crystal  symmetry  system  functional  remark  result
beta-Si3N4  -  V_N–B_Si complex  PBE0  -  pair binding energy ((B_Si-V_N)[2+] from B_Si[-] + V_N[3+], energy released on pairing) 4.06 eV; pair binding energy ((B_Si-V_N)[0] from B_Si[-] + V_N[+], energy released on pairing) 2.86 eV
alpha-quartz SiO2  #154  F_i–N_O complex  r2SCAN  N_O–F_i can rearrange into a lower defect  E(+/0) - E_VBM 0.90 eV; E(0/-) - E_VBM 3.46 eV; E(-/2-) - E_VBM 4.27 eV
Ga(SO4)F  C2/c  (11-1) surface, ending in O over S, O and 2 O  r2SCAN  -  calculated E_g,surf 3.94 eV
HfW2O8  #198  V_O center, at (0.48, 0.48, 0.48), Wyckoff 4a  r2SCAN with HSE06 band edges  further charges may be stable  emission FWHM at 300 K for hole capture in charge state +1 0.82 eV
monoclinic ZrO2  #14  interstitial Hf (Hf_i) diffusion, q = +4  HSE06  -  migration barrier height along [1 0 0] 2.09 eV
Zr2NiAs2  P63/mmc  (0001) surface, ending in half a plane of Zr over As  r2SCAN  -  WF 2.69 eV
zinc blende GeSi  -  In_Si center, in the growth regime where the defect forms most readily  r2SCAN with HSE06 band edges  -  energy of formation for net charge 0 with the electron chemical potential at the VBM 1.14 eV; energy of formation for net charge -1 with the electron chemical potential at the VBM 1.30 eV
La2O2Se(01-11) surface  #164  top layer O, then La, from the bulk band edges  HSE06  -  EA 1.85 eV
ScSiSe3  #148  As_Se center  r2SCAN+rVV10 with HSE06 band edges  -  E(0/-) - E_VBM 1.06 eV; E_CBM - E(0/-) 0.97 eV
Cu2MgSiTeSe3  #8  Al_Mg center  r2SCAN with HSE06 band edges  -  ZPL energy for hole capture by the 0 charge state 1.51 eV; lattice relaxation energy for hole capture by the 0 charge state 0.19 eV; average phonon energy ⟨ħω⟩ for hole trapping at a defect of charge 0 27 meV; Huang–Rhys factor S (lower bound, hole capture, q = 0) 7.3; ΔE_b (classical, nonradiative hole capture, q = 0) 2.22 eV; peak emission energy E_em for hole capture at charge 0 (if radiative) 1.31 eV
monoclinic As2Se3  P21/c  (021) surface, ending in half a plane of Se over 2 As (out of As3Se2), Se (out of AsSe), AsSe (out of As2Se), Se, Se, As, half a plane of Se and 2 Se  r2SCAN+rVV10  -  surface relaxation Δz of the outer Se atoms (relative to the slab center, outward positive) -0.13 Å
Sr2Ni(PO4)2  P21/c  (100) surface, ending in SrO over O and, on the other side, ending in O over Sr  r2SCAN+U  -  averaged surface energy E_surf 0.80 J m⁻²; E_SS − E_V (filled surface states) 0.24 eV; energy separation of unfilled surface states below the conduction-band bottom 0.52 eV; mean direction-averaged surface stress (tensile positive) -0.2 N/m
Cu2GeSe3(010) surface  #9  top layer CuGeSe2, then CuGeSe2  r2SCAN  -  WF 5.36 eV
ZrSnF6  P2/c  interstitial F  r2SCAN+rVV10 with HSE06 band edges  -  E(+/-) - E_VBM 1.78 eV; E_CBM - E(+/-) 3.24 eV
Cd3BeS4  #215  S_Cd center  r2SCAN with HSE06 band edges  further charges may be stable  ZPL energy for hole capture by the -2 charge state 1.86 eV; lattice relaxation energy for hole capture by the -2 charge state 0.54 eV; peak emission energy E_em for hole capture at charge -2 (if radiative) 1.33 eV; emission FWHM at 300 K for hole capture in charge state -2 0.41 eV
InTa0.75Nb0.25O4  P2/c  random alloy  HSE06  -  calculated E_g (with SOC) 5.08 eV; calculated minimum direct band gap 5.30 eV; calculated band gap bowing parameter 0.57 eV
Hg0.364Mg0.636S  #216  random substitutional alloy  r2SCAN+rVV10  -  heat of formation -1.11 eV atom⁻¹
2H-MoSe2  -  Se_Mo center  r2SCAN+rVV10 with HSE06 band edges  further charges may be stable; The perfect crystal gains by a distortion that a defect or a carrier set off in another calculation, so it is probably unstable at 0 K, and these numbers are for the undistorted form  ZPL energy for hole capture by the -1 charge state 0.74 eV; lattice relaxation energy for hole capture by the -1 charge state 0.03 eV; peak emission energy E_em for hole capture at charge -1 (if radiative) 0.71 eV; emission FWHM at 300 K for hole capture in charge state -1 0.09 eV
ZrTi7N8  Fm-3m  neutral Ti vacancy, site 24d at 0 0.25 0.25, Ti-rich  r2SCAN  -  formation energy 2.83 eV
chalcopyrite CuGaSe2  -  Ga_i center  r2SCAN with HSE06 band edges  -  unpaired-electron count n_unp at a net charge of +2 1; unpaired-electron count n_unp at a net charge of +1 0.00
Ruddlesden-Popper SrLa2Al2O7  I4/mmm  V on Al's site  HSE06  -  E(2+/+) - E_VBM 1.47 eV; E_CBM - E(2+/+) 2.90 eV; E(+/0) - E_VBM 2.47 eV; E_CBM - E(+/0) 1.91 eV
polar orthorhombic HfO2  #29  Hf-vacancy-assisted migration of Hf-site Ta, q = -3  r2SCAN  -  migration barrier height along [0 0 1] 2.75 eV; highest solute-jump saddle-point energy E_sp 2.38 eV; two-dimensional migration barrier ΔE_m in the (0 1 0) plane (upper limit) 2.85 eV; 3D migration energy E_m (upper bound) 4.47 eV
YRuO4(10-1) surface  #14  top layer Y, then RuO, from the bulk band edges  HSE06  -  EA 4.38 eV
TbFe2Si2(001) surface  #139  top layer Si, then 2 Fe  r2SCAN  -  WF 4.59 eV
Zn3WN4  #31  V_N center, at (0, 0.14, 0.62), Wyckoff 2a  r2SCAN with HSE06 band edges  further charges may be stable  E(2+/+) - E_VBM 0.58 eV; E_CBM - E(2+/+) 3.26 eV; E(+/0) - E_VBM 2.37 eV; E_CBM - E(+/0) 1.47 eV; E(0/-) - E_VBM 2.75 eV; E_CBM - E(0/-) 1.10 eV
BaPd2Sb2(001) surface  #129  top layer Pd, then 2 Sb  r2SCAN  -  WF 4.54 eV
HfSiO4  I41/amd  Ti on Hf's site next to a vacancy of Hf  HSE06  -  μ_spin(q = 0) 0 Bohr magnetons; μ_spin(q = -2) 0 Bohr magnetons
PrP3O9(010) surface  #20  top layer 2 O, then 2 P  r2SCAN  4f levels left out  calculated E_g,surf 4.79 eV
orthorhombic Y2W3O12  #60  Zr_Y center  r2SCAN with HSE06 band edges  -  unpaired-electron count n_unp at a net charge of +1 0.00; unpaired-electron count n_unp at a net charge of 0 1; unpaired-electron count n_unp at a net charge of -1 2
CuB2S4O16(110) surface  #2  top layer O, then O, SO (out of SO2), O (out of SO2), O, B, S and 2 O  r2SCAN  -  surface relaxation Δz of the outer O atoms (relative to the slab center, outward positive) -0.21 Å
cubic antiperovskite Ca3AsN(210) surface  -  top layer a half-occupied layer of CaAs, then Ca2N  r2SCAN  -  surface energy 1.07 J m⁻²
AgCd2AlS4  I-42m  In on Cd's site  DD-RSH-CAM  further charges may be stable  E(+/0) - E_VBM 3.09 eV; E_CBM - E(+/0) 0.04 eV